Calculated properties

formula  space group  system  functional  remark  electron effective mass [electron masses]
monoclinic GeSi<sub>2</sub>O<sub>6</sub>  C2, no. 5  +3% equibiaxial strain in (001), other strain components zero  r2SCAN meta-GGA  -  0.53
CsKPb2I6  P4/mmm  -  DFT (PBEsol)  -  0.15
orthorhombic BaSrZr<sub>2</sub>O<sub>6</sub>  Amm2, no. 38  +2.4% equibiaxial strain in (001)  r2SCAN meta-GGA  -  0.53
monoclinic Mg<sub>5</sub>Sn<sub>2</sub>O<sub>7</sub>  C2/m, no. 12  lattice parameters set to Mg<sub>5</sub>Zn<sub>2</sub>O<sub>7</sub> values  optB86b-vdW  -  0.48
ordered MoS<sub>1.5</sub>Te<sub>0.5</sub>  -  isolated sheet, in-plane strain: -3%, biaxial  GLLB-SC  doubtful  0.99
monoclinic ordered Ge<sub>0.5</sub>Si<sub>0.5</sub>O<sub>2</sub>  C2, no. 5  under an applied pressure of 4 GPa  DFT (PBEsol)  -  0.53
rhombohedral Cs<sub>4</sub>HfSnCl<sub>12</sub>  R-3m, no. 166  -  DFT-LDA  -  0.69
monoclinic Ba<sub>2</sub>LaNbO<sub>6</sub>  C2/m, no. 12  -0.8% equibiaxial strain in (010)  AM05  -  0.75
monoclinic PZT 50/50  Cm, no. 8  -  DFT (PBEsol)  doubtful  0.37
orthorhombic ordered Sn<sub>0.2</sub>Si<sub>0.8</sub>C  Imm2, no. 44  -0.5% equibiaxial strain in (001)  mBJ  -  0.33
trigonal ordered AlSe<sub>0.75</sub>S<sub>0.25</sub>  P3m1, no. 156  -  DFT-LDA  -  0.47
tetragonal ScLuAl<sub>2</sub>O<sub>6</sub>  I-42m, no. 121  -  DFT (PBE)  -  1.27